Computed values

compound, space group, system, method, remark, result
ordered AlSe0.5S0.5, #160, -, r²SCAN+D3(BJ), -, hole effective mass mh* harmonically averaged over directions 0.596 m0
GeSb2Te4, -, "sheet, uniaxially strained by -1% along a shortest lattice vector", LDA, -, hole effective mass mh* harmonically averaged over directions 0.229 m0
Si2H2Cl4, P21/c, +0.5% uniaxial strain along [001], MS-PBEl, doubtful, hole effective mass mh* harmonically averaged over directions 6.963 m0
CO2, #62, pressurized to 1.5 GPa, LDA, -, hole effective mass mh* harmonically averaged over directions 3.592 m0
C21H12OSe2, #13, -, rVV10, -, hole effective mass mh* harmonically averaged over directions 1.254 m0; polycrystalline shear modulus in the Voigt-Reuss-Hill approximation 5.43 GPa; Young's modulus (Voigt–Reuss–Hill average) 14.42 GPa; polycrystalline Poisson's ratio ν (Hill average) 0.328
SrNiSO6, #149, "(0001) biaxial strain, ε = -0.5%", HSE06, doubtful, hole effective mass mh* harmonically averaged over directions 2.903 m0
ordered CdS0.25Se0.75, #25, constrained to the Hg4SSe3 lattice, r²SCAN+rVV10, -, hole effective mass mh* harmonically averaged over directions 0.267 m0
CsRb3P2Br10, Pmm2, -, r²SCAN, -, hole effective mass mh* harmonically averaged over directions 1.823 m0; polycrystalline shear modulus in the Voigt-Reuss-Hill approximation 6.53 GPa; Young's modulus (Voigt–Reuss–Hill average) 16.46 GPa; polycrystalline Poisson's ratio ν (Hill average) 0.260; longitudinal sound velocity vl (polycrystalline) 2.389 km/s
InVO4-V, -, "+2.4% (001) biaxial strain, out-of-plane dimension fixed", PBEsol, -, hole effective mass mh* harmonically averaged over directions 1.268 m0; ΔE vs. the undeformed cell 13.33 meV per atom; mean biaxial stress (tension positive) 8.049 GPa
N2O, #62, pressurized to 8 GPa, GAM, doubtful, hole effective mass mh* harmonically averaged over directions 3.098 m0
Pb3SrTa2Se9, #164, -, r²SCAN, -, hole effective mass mh* harmonically averaged over directions 0.712 m0
MgZrN2, I41/amd, -, WC, -, hole effective mass mh* harmonically averaged over directions 0.432 m0
C6H2F4O2, #14, "(010) biaxial strain, ε = +1%", r²SCAN+D3(BJ), doubtful, hole effective mass mh* harmonically averaged over directions 7.940 m0
ZnAs2Te, #160, "(0001) biaxial strain, ε = +1%", r²SCAN+D3(BJ), -, hole effective mass mh* harmonically averaged over directions 0.277 m0; ΔE vs. the undeformed cell 1.680 meV per atom; mean biaxial stress (tension positive) 1.142 GPa
Mg2GeO4, Fd-3m, at 2.5 GPa, r²SCAN+D3(BJ), -, hole effective mass mh* harmonically averaged over directions 0.952 m0
MgTiCl6, P-3, -, HISS, doubtful, hole effective mass mh* harmonically averaged over directions 3.358 m0